Calculated properties

r2SCAN-L run on NiSe2 (nickel diselenide) (space group R-3m) finished: DOS within ~0.2 eV of E_F = 0.624 states/eV per atom, average band velocity magnitude at E_F = 3.505 10⁵ m/s
rev-vdW-DF2 run on ZrCu3S4 (space group P-43m), under biaxial strain of -0.5% in the (001) plane finished: DOS within ~0.2 eV of E_F = 1.027 states/eV per atom